a free-standing (100) film of 6 cation layers cut from polar orthorhombic (Pca21) HfO2, polar axis c, 1×2 cell, bare, doped with 1 Ce for Hf per 51 Å² cell, dopants in the outermost cation layer by LDA on r²SCAN+rVV10 geometries (remark: not checked against measurements; includes a lasting rearrangement of the host) => E_sol per Ce (fluorite CeO2 → monoclinic HfO2) -0.487 eV per Ce, change in vacuum-level offset upon doping (face nearer the dopants minus far face) -0.40 eV
isolated slab with 6 metal-atom layers built from bulk P21/c Hf0.5Zr0.5O2 in the (-111) orientation, Hf and Zr in alternate planes, bare, doped with 1 Ce for Hf per 44 Å² cell, dopants in the outermost cation layer by one-shot HSE06 on r²SCAN+rVV10 orbitals and geometries (remark: not checked against measurements) => E_sol per Ce (fluorite CeO2 → monoclinic HfO2) -0.271 eV per Ce